Task: estimate the DFT (r2SCAN) result for trigonal B₃PAsSb (space group P3m1).
Answer: atomic volume 14.4 Å³/atom

Q: What does DFT (r2SCAN) give for trigonal MgZn₅S₃Se₃ (space group P3m1)?
A: The effective mass of electrons is 0.17 m_e.